First-principles data

r2SCAN+rVV10 run on NbSe2S (space group P21/m) finished: interband part of Im ε(ω) at a photon energy of 3 eV = 7.1, interband part of Im ε(ω) at a photon energy of 5 eV = 11
r2SCAN+rVV10 run on C14H8CuF4O5 (space group P-1) finished: ΔE_f = -0.57 eV per atom
r2SCAN meta-GGA run on hexagonal SrPd4In6 (space group P-6m2, hexagonal) finished: V/N = 21.2 Å^3/atom
HSE06 hybrid DFT run on orthorhombic Ca6Si5N2 (space group Pmmn, orthorhombic) finished: calculated energy band gap = 0.00 eV
r2SCAN meta-GGA run on orthorhombic Ca8Pt3Au2 (space group Cmmm, orthorhombic) finished: shortest Ca–Pt distance = 2.99 Å, shortest Ca–Au distance = 3.09 Å
r2SCAN meta-GGA run on AgZn4Al (space group C2/c) finished: resistivity–mean free path product along the worst axis = 13.0 ×10⁻¹⁶ Ω m²
r2SCAN meta-GGA run on orthorhombic Sc6Ni5Ir (space group Cmmm, orthorhombic), iridium-193 Mössbauer spectra finished: δ_IS (Ir, rel. to Ir metal) = 2.29 mm/s
r2SCAN meta-GGA run on Li4PbPtO6 (space group C2) finished: energy above the convex hull = 0.0 meV per atom, energy of cohesion = 4.21 eV per atom, calculated density = 7.13 g/cc, SOC-corrected formation energy = -1.540 eV per atom
r2SCAN+U run on rhombohedral LaCrF6 (space group R-3m, rhombohedral) finished: hole effective mass in the ab plane = 16 m₀, c-axis hole effective mass = 33 m₀
r2SCAN meta-GGA run on monoclinic CoRuIr3 (space group C2/m, monoclinic) finished: μ_0M_s = 0.41 T, spin polarization at the Fermi level = -5 %
r2SCAN meta-GGA run on tetragonal FeRuIr6 (space group P4/mmm, tetragonal) finished: volume scaling exponent of the magnetic moment = 0.71, bulk modulus B = 334 GPa
r2SCAN meta-GGA run on tetragonal SmRh2Si2 (space group I4/mmm, tetragonal) (remark: metallic, and in good metals electrons carry most of the heat) finished: Pugh ratio (K/G) = 1.66, longitudinal acoustic velocity = 5.90 km/s, speed of sound (transverse waves) = 3.41 km/s, Debye sound velocity v_D = 3.78 km/s, Θ_D = 441 K, minimum lattice contribution to the thermal conductivity = 1.1 W/mK
r2SCAN meta-GGA run on tetragonal ordered BaZn2Ge1.5Si0.5 (space group P-4m2, tetragonal) finished: abs. cross section per particle volume (small sphere in water, 400–700 nm) = 11 μm²/μm³, abs. cross section per particle volume (small sphere in water, 700–1350 nm) = 7.0 μm²/μm³
r2SCAN+rVV10 shifted to the HSE06 gap run on trigonal Cm2PoS2 (space group P-3m1, trigonal) finished: calculated optical absorption onset relative to E_g = 0.55 eV, absorption threshold for vertical transitions at α = 10 μm⁻¹ = 3.06 eV, α_direct at λ = 589 nm = 0.00 per μm, limiting efficiency of a 0.5-micrometre-thick solar cell based on the direct absorption spectrum = 4.7 %
HSE06 hybrid DFT run on triclinic BaCuF6 (space group P-1, triclinic) finished: calculated smallest direct band-gap energy E_g,dir = 2.08 eV
r2SCAN meta-GGA run on Pd4Au (space group Immm) finished: interband part of Im ε(ω) at a photon energy of 0.5 eV = 104, interband part of Im ε(ω) at a photon energy of 0.75 eV = 55, interband part of Im ε(ω) at a photon energy of 1 eV = 40, interband part of Im ε(ω) at a photon energy of 1.25 eV = 32, interband part of Im ε(ω) at a photon energy of 1.5 eV = 26, interband part of Im ε(ω) at a photon energy of 2 eV = 17